Calculated properties

According to DFT (PBEsol), TlTaF8 (space group Amm2) (remark: doubtful: two programs disagree under PBEsol) has a refractive index at 193 nm of 1.968 and an extinction coefficient at 193 nm of 0.532. At the DFT (PBEsol) level, BaSeF6 (space group C2, no. 5) (remark: doubtful) shows an electron effective mass of 1.86 m_e.